Task: estimate the r2SCAN meta-GGA result for a BaPdAg2(10-10) slab (R-3m, No. 166) (8.0 Å thick film) (remark: doubtful: the cells may differ in a second way, such as a distortion that only some of them made, so their differences needn't come from the stated change).
Answer: work function 3.53 eV

Q: What does HSE06 hybrid DFT give for the neutral v_Al defect (12-fold site) in Ti2Co3Al3 (P4mm, No. 99) (32-site supercell)?
A: The density of states within about 0.4 eV of the Fermi level is 0.423 states/eV per atom.

Task: estimate the r2SCAN meta-GGA result for the neutral v_Fe defect in SrLaFeSnO6 (Pc, No. 7) (40-site supercell) (remark: not the ground state; doubtful: two programs disagree under PBEsol).
Answer: net spin moment of the cell 12 μB

Q: What does DFT-LDA give for a TaW4(100) slab (I4/m, No. 87) (17.8 Å thick film)?
A: The work function is 4.64 eV.

Task: estimate the HSE12s result for a tetragonal CsSrCl3(100) slab (3.9 Å thick film).
Answer: theoretical band gap 5.48 eV

Task: estimate the HSE06 hybrid DFT result for a HfW2RuO8(010) slab (Cmm2, No. 35) (6.9 Å thick film).
Answer: work function 4.85 eV

Task: estimate the HSE12s result for a Hf2TaNbO8(010) slab (Cmm2, No. 35) (10.2 Å thick film).
Answer: theoretical band gap 0.00 eV

Task: estimate the HSE06 hybrid DFT result for the (100) surface of InTaO4 (Cmmm) (6.8 Å film).
Answer: theoretical band gap 3.17 eV

Q: What does HSE06 hybrid DFT give for the Bi_S defect (site 4 of 5) in MgZn7S5Te3 (Cm, No. 8) (1/10 substitution)?
A: The theoretical widest gap near the Fermi level is 0.841 eV, the theoretical gap between filled and empty levels is 0.640 eV, the net spin moment of the cell is 1 μB and the largest spin moment on one atom is 0.291 μB.

Task: estimate the r2SCAN meta-GGA result for AlGa3PAs2Sb (P1, No. 1).
Answer: volume 23.6 Å³ per atom

Q: What does HISS give for SnSi4Ge5 (R3m, No. 160)?
A: The density of states within about 0.4 eV of the Fermi level is 0.015 states/eV per atom.

In the lab, Na3Bi (P63/mmc) shows a formation enthalpy of -190.5 kJ/mol, or -0.4936 eV/atom.
Q: What does AM05 give for Na3Bi (P-3c1) (remark: doubtful: it includes the strain energy of another functional's geometry)?
A: The formation energy is -0.35 eV per atom.